SbSO (space group I4/mmm), +2% uniaxial strain along [110], other dimensions held
functional: PET-MAD-S 1.6 (machine-learned potential)
remark: without LO-TO splitting
highest zone-center phonon: 522 cm-1

RbLiSO4 (rubidium lithium sulfate) (space group F-43m, No. 216)
functional: PBEsol
remark: without LO-TO splitting
highest zone-center phonon: 1120 cm-1

HfP2Pd2 (space group P-3m1, No. 164)
functional: PET-OMat-S (machine-learned potential)
remark: without LO-TO splitting
highest zone-center phonon: 318 cm-1

BiSb3Se2Te4 (space group R3m, No. 160)
functional: rVV10
remark: without LO-TO splitting
highest zone-center phonon: 167 cm-1

In2Al3P5 (space group Imm2)
functional: PET-MAD-S 1.6 (machine-learned potential)
remark: without LO-TO splitting
highest zone-center phonon: 438 cm-1

InAlP2 (space group P-4m2), +1.5% biaxial strain in the (100) plane
functional: PBEsol
remark: without LO-TO splitting
highest zone-center phonon: 416 cm-1

CdTi5 (space group P-6m2), at 10 GPa
functional: MACE-MPA-0 (machine-learned potential)
remark: without LO-TO splitting
highest zone-center phonon: 230 cm-1

Ag2CdCl6Sr (space group R3, No. 146)
functional: HSE06
remark: without LO-TO splitting
highest zone-center phonon: 241 cm-1

Ru5Ti (space group Cmmm, No. 65)
functional: PBEsol
remark: without LO-TO splitting
highest zone-center phonon: 254 cm-1

CsGeH3 (space group R3m)
functional: r²SCAN
remark: without LO-TO splitting
highest zone-center phonon: 1738 cm-1

Na2SSnTe3Zn (space group Cm, No. 8)
functional: PET-OMat-S (machine-learned potential)
remark: without LO-TO splitting
highest zone-center phonon: 284 cm-1

Co3Si (space group P6_3/mmc, No. 194), +2.4% [0001] uniaxial strain
functional: r²SCAN
remark: without LO-TO splitting
highest zone-center phonon: 360 cm-1